Computed values

formula, symmetry, case, theory, remark, result
monoclinic Hg3I3P, Pm, -, HSE06, -, theoretical smallest direct gap 1.469 eV
tetragonal CaGaTi, P4/nmm, on the lattice of CaScGa, vdW-DF3-opt2, -, density of states within about 0.2 eV of the Fermi level 0.702 states/eV per atom
triclinic AuCuGaInSe2Te2, P1, -, r2SCAN, doubtful: this method may have relaxed the cell to another structure than the given one, highest zone-centre vibration of the computed cell 234.9 cm⁻¹
orthorhombic calcium indium sulfide, Cccm, -, PBEsol, -, bulk modulus 41 GPa
cotunnite-type CaH2, Pnma, -, HSE06, -, theoretical band gap 4.12 eV
tetragonal Mo3Ta, P4/nmm, -, rSCAN, -, density of states within about 0.2 eV of the Fermi level 0.406 states/eV per atom
L12 Ir3Ta, Pm-3m, at 6 GPa, PBEsol, -, density of states within about 0.2 eV of the Fermi level 0.352 states/eV per atom; mean Fermi velocity 6.255 10⁵ m/s
orthorhombic CSi7, Pmm2, -, HSE06, -, theoretical smallest direct gap 0.267 eV
Au2AgPd3In2, C222, -, HSE06, -, theoretical band gap 0.00 eV
rhombohedral H6PdPt, R-3, -, r2SCAN, -, density 7.472 g/cm³; mean distance to the nearest neighbour 1.681 Å; lattice constant a 4.536 Å; lattice constant c 11.51 Å; mean distance from the H site to its 2 nearest neighbours 1.698 Å
tetragonal AuBa2CuO4, P4/mmm, -3% biaxial strain in the (100) plane, PBEsol, without LO-TO splitting, top optical phonon 682 cm-1
monoclinic MnO7P2Zn, C2, -, r2SCAN, -, bulk modulus 134 GPa
tetragonal CdCuHf, P4/nmm, -, PBEsol, -, "Drude plasma energy (mean over directions) 3.831 eV; Drude plasma energy (in the basal plane) 4.049 eV; Drude plasma energy (along c) 3.353 eV; resistivity times mean free path, ρλ (mean over directions) 12.67 10⁻¹⁶ Ω m²; resistivity times mean free path, ρλ (in the basal plane) 11.31 10⁻¹⁶ Ω m²; resistivity times mean free path, ρλ (along c) 16.68 10⁻¹⁶ Ω m²"
tetragonal CdRu2Sc3, P4/mmm, -, HSE06, -, elastic constant C44 51.32 GPa; Poisson's ratio (Hill average) 0.293; longitudinal speed of sound in a polycrystal 4.887 km/s; transverse speed of sound in a polycrystal 2.645 km/s; elastic Debye temperature 333.1 K
tetragonal HfRh6Zr, P4/mmm, -, PET-OMat-S (machine-learned potential), -, energy of formation -0.72 eV/atom
BaAs2Bi, C2/m, -, r2SCAN, -, volume 31.9 Å³/atom
hexagonal FeInO3, -, at 6 GPa, WC, not the ground state, density of states within about 0.2 eV of the Fermi level 0.526 states/eV per atom; spin polarisation near the Fermi level 38.94 %; largest spin moment on one atom 3.766 μB
trigonal CGe4Sn3, P3m1, -, HSE06, -, volume 23.9 Å³/atom
cubic Ba2O6SbSc, Fm-3m, +0.75% biaxial strain in the (001) plane, PET-OMAD-S (machine-learned potential), -, volume 13.9 Å³/atom
orthorhombic Cd2HgMgTe4, Amm2, -, PET-OMat-S+D3(BJ) (machine-learned potential), -, energy of formation -0.40 eV/atom
monoclinic BeCd3STe3, Cm, -, r2SCAN, -, theoretical smallest direct gap 1.471 eV
tetragonal Al5IrTi, P4/mmm, -, PET-OMat-S (machine-learned potential), -, bulk modulus 121 GPa
hexagonal AlAsHNa, P6_3mc, -1% uniaxial strain along [11-20], r2SCAN, -, lowest optical phonon at the zone centre (negative if imaginary) 59.74 cm⁻¹; mean electronic relative permittivity 5.727; long-wavelength refractive index (mean over directions) 2.393
monoclinic CdCl2O2Pb2, C2/m, -, r²SCAN+rVV10, -, mean distance from Cl to its 2 nearest neighbours 2.731 Å